First-principles data

transition-state theory on HSE06-D3(BJ)//r2SCAN+rVV10 run on amorphous SiO2 with 4.1 OH/nm², pyridine adsorbed, 1.45 nm² cell (remark: not checked against measurements; one patch of a glass that a learned potential made; the slab has a lower form) finished: Ea(molecular desorption, 250 °C) in the Arrhenius rate law = 1.19 eV, lg(k_des/s⁻¹), molecular desorption, T = 150 °C = 2.5, lg(k_des/s⁻¹), molecular desorption, T = 250 °C = 5.3, lg(k_des/s⁻¹), molecular desorption, T = 350 °C = 7.1, lg(k_des/s⁻¹), molecular desorption, T = 450 °C = 8.4